r2SCAN meta-GGA gives PbSb2O6-type SrSb2O6 (P-31m) (at 300 K) a lattice thermal conductivity (a) of 13 W/(m K), a lattice thermal conductivity (b) of 13 W/(m K) and a lattice thermal conductivity (c) of 4.9 W/(m K).
r²SCAN+U predicts that bismuth manganese ruthenium oxide (Bi2MnRuO8) (Cmmm) has a vibrational free energy (50 K) of 58 meV/atom, a vibrational free energy (100 K) of 56 meV/atom, a vibrational free energy (200 K) of 46 meV/atom, a vibrational free energy (298 K) of 27 meV/atom, a vibrational free energy (600 K) of -67 meV/atom and a vibrational free energy (1000 K) of -249 meV/atom.
r2SCAN meta-GGA predicts that Sc2O2(SeO3) (P21/c) (temperature: 300 K) has a lattice thermal conductivity (a) of 3.6 W/(m K), a lattice thermal conductivity (b) of 4.2 W/(m K) and a lattice thermal conductivity (c) of 3.4 W/(m K).
HSE06 hybrid DFT gives wurtz-kesterite Li2ZnSnSe4 an electronic permittivity of 5.19, a refractive index of 2.28, a birefringence of 0.055, a reflectance below the gap of 0.152 and an electronic polarisability of 27.7 Å³ per formula unit.